Computed values

## α-quartz SiO₂, substitutional Sc impurity at the Si site
HSE06 results
remark: not converged with the cell's size; less sure for a partly filled d or f shell; a charge may not be stable; the carriers may be the host's own; the host's gap may be too narrow; not checked against measurements
transition level above valence band (+3/+2): 0.14 eV
transition level below conduction band (+3/+2): 7.68 eV

## 4H-SiC, B-P pair (B_C–P_Si), most stable configuration of each charge state
DD-r2SCAN results
remark: not checked against measurements
transition level above valence band (+1/0): 0.34 eV
pressure coefficient of the transition level's height above the valence band (+1/0): 1 meV/GPa
pressure coefficient of the transition level's depth below the conduction band (+1/0): 2 meV/GPa